Compound; Case; Functional; Remark; Solute segregation energy, referenced to a substitutional site in bulk W (negative values favour segregation) [eV]
Mg at the Σ3 (112)[1-10] symmetric tilt grain boundary in bcc W; substituting for W 1.4 Å from the boundary plane, one solute atom per 0.74 nm²; r2SCAN; this method missed its lab check; -0.12